Calculated properties

PtYCa2Sr [No. 123], neutral point defect V_Y, supercell size: 30 atoms, reference: pure elements
functional: vdW-DF2
remark: doubtful: it includes the strain energy of another functional's geometry
defect formation enthalpy ΔHf: 0.85 eV

TaKO3 [No. 65], neutral point defect H_i, supercell size: 30 atoms, reference: pure elements
functional: MACE-MPA-0+D3(BJ) (machine-learned potential)
defect formation enthalpy ΔHf: 0.34 eV

SnCr2ZnO6 [No. 146], neutral point defect V_O (site 1 of 2), supercell size: 40 atoms, reference: pure elements
functional: r2SCAN meta-GGA
defect formation enthalpy ΔHf: 4.33 eV

Pd3La2MgAs4 [No. 115], neutral point defect V_La, supercell size: 40 atoms, reference: pure elements
functional: r2SCAN+SOC
remark: doubtful: it includes the strain energy of another functional's geometry
defect formation enthalpy ΔHf: 3.86 eV